Task: estimate the DFT-r2SCAN result for tin incorporated on the gallium sublattice (next to 4 As) in orthorhombic In₂GaAs₂Sb in Pmm2, No. 25 (site fraction 1/4).
Answer: a 4.365 Å, lattice parameter b 4.381 Å, unit cell dimension c 18.46 Å, average nearest-neighbor distance at the 4-coordinate dopant site 2.697 Å and relative change in mean atomic volume 2.829 %

Q: What does DFT-PBEsol give for orthorhombic Au₅Ag₄In₂ in Pbam, No. 55?
A: The a is 6.969 Å, the lattice parameter b is 18.64 Å, the unit cell dimension c is 3.061 Å, the density is 13.75 g cm⁻³, the mean nearest-neighbour distance is 2.842 Å and the min. internuclear distance is 2.834 Å.

Q: What does DFT-r2SCAN give for phosphorus incorporated on the arsenic sublattice in rhombohedral ordered LaAs₀.₅Sb₀.₅ in R3̄m, No. 166 (site fraction 1/7)?
A: The a is 4.491 Å, the unit cell dimension c is 22.16 Å, the average nearest-neighbor distance at the 6-coordinate dopant site is 3.089 Å and the relative change in mean atomic volume is -0.446 %.

Q: What does DFT-r2SCAN give for chlorine incorporated on the bromine sublattice (site 2 of 6) in triclinic RbAg₃Br₆ in P1, No. 1 (dopant: Cl, 5.56%)?
A: The a is 7.282 Å, the lattice parameter b is 7.283 Å, the unit cell dimension c is 7.345 Å, the average nearest-neighbor distance at the 2-coordinate dopant site is 2.589 Å and the relative change in mean atomic volume is -0.425 %.

Task: estimate the DFT-r2SCAN result for rhombohedral CaHf₄S₈ in R3̄m, No. 166.
Answer: a 7.226 Å and unit cell dimension c 19.95 Å

Q: What does DFT-r2SCAN give for hexagonal ordered ScTe₀.₅Se₀.₅ in P6̄m2, No. 187?
A: The a is 3.956 Å and the unit cell dimension c is 6.817 Å.

Q: What does DFT-r2SCAN give for Ca2Pt7GaP3 in I-4m2?
A: The a is 4.005 Å and the unit cell dimension c is 27.14 Å.

Q: What does DFT-r2SCAN give for silver incorporated on the palladium sublattice in tetragonal Na₂PdH₄ in I4/mmm, No. 139 (site fraction 1/4)?
A: The a is 5.292 Å, the unit cell dimension c is 6.496 Å, the average nearest-neighbor distance at the 4-coordinate dopant site is 1.736 Å and the relative change in mean atomic volume is 0.449 %.